First-principles data

DFT (PBEsol) predicts that trigonal In₂NP(112̄0) [P3m1] (film 5.7 angstroms in thickness) has a surface energy of 0.7 J/m2.